DFT results

Formula; Case; Theory; Remark; Result
amorphous In-Zn oxide (In:Zn = 1:5); "O atom (neighbours Zn at 1.99 Å (which has 4 O), Zn at 2.01 Å (3 O), Zn at 2.05 Å (4 O), In at 2.12 Å (5 O); 2.96 Å from the defect) at an O vacancy holding one H (charge -1; as H on metal; the missing O was bonded to 4 Zn; nearest metals Zn at 1.8 Å, Zn at 1.9 Å, Zn at 2.1 Å, Zn at 2.7 Å and Zn at 3.1 Å)"; HSE06 on r2SCAN geometries; "such values missed their lab check; a learned potential made the glass; it may ionize in a larger cell; metals trap two of the electrons, and in HSE06 such forms are almost never as stable as charge +1; the sign means little, as η is near 1"; "¹⁷O C_Q -1.04 MHz; asymmetry ηQ of the quadrupole coupling tensor 0.97"
a-Ga2O3; "O atom (bonded to 4 Ga; to 3 Ga without the defect; 3.91 Å from the defect) at an O vacancy holding one H (charge +1; as H on metal; the missing O was bonded to 3 Ga; nearest metals Ga at 1.7 Å, Ga at 2.0 Å, Ga at 2.0 Å, Ga at 2.9 Å and Ga at 3.1 Å)"; LAK on r2SCAN geometries; "such values missed their lab check; a learned potential made the glass"; ¹⁷O C_Q -3.05 MHz
gaseous Hf(NMe2)(OEt)⁺; doublet, cation of: (dimethylamido)(ethoxo)hafnium; ωB97X-D3(BJ); -; "internuclear separation R(Hf–N) 1.957 Å; internuclear separation R(Hf–O) 1.841 Å; angle N-Hf-O 109 degrees"
amorphous indium-zinc oxide (1:3 In:Zn); "O atom (neighbours In at 2.05 Å (which has 4 O), Zn at 2.12 Å (4 O), Zn at 2.14 Å (5 O), Zn at 2.19 Å (5 O); 2.74 Å from the defect) at an O vacancy (charge 0; the missing O was bonded to 1 In and 3 Zn; nearest metals In at 1.7 Å, Zn at 1.8 Å, Zn at 1.9 Å, Zn at 2.3 Å and Zn at 3.4 Å)"; HSE06 on r2SCAN geometries; "such values missed their lab check; a learned potential made the glass; the sign means little, as η is near 1"; "¹⁷O C_Q -3.35 MHz; asymmetry ηQ of the quadrupole coupling tensor 0.93"
the reactant complex of the gas-phase ligand exchange MoO2Br2 + AlH3 → MoH(O)2Br + AlH2Br; singlet; ωB97M-V//ωB97X-D3(BJ); not checked against measurements; enthalpy change from the free reactants at 298 K -73.9 kJ mol⁻¹
bare anatase TiO2(101); Cl atom (bonded to Ti of the surface) of reacted SiMe3Cl (split into C3H9Si (on O) and Cl (on Ti)), coverage 0.86 per nm²; HSE06 ΔSCF on r2SCAN+rVV10 geometries; "its lab check passed, but had no case like this; other products may be lower"; Cl 2p3/2 binding energy (referenced to the vacuum level of the adsorbate-free surface, calibrated to one measured line) 203.20 eV
Nb on S's site in free-standing monolayer 2H-WS2; -; HSE06 hybrid DFT; such sites, shapes and spins missed their lab check; "μ_spin, net, at charge -1 2 Bohr magnetons; nearest-neighbor distance of the Nb atom (to W) in the -1 charge state 2.63 Å; Bader charge of the Nb atom in charge state -1 0.82 e"
amorphous In-Ga-Zn oxide (In:Ga:Zn = 2:2:1); Ga atom (bonded to 5 O at 1.88 to 2.09 Å), defect-free, quenched sample 2; r2SCAN with semicore states; "such values missed their lab check; a learned potential made the glass"; ⁷¹Ga quadrupolar coupling constant C_Q -13.1 MHz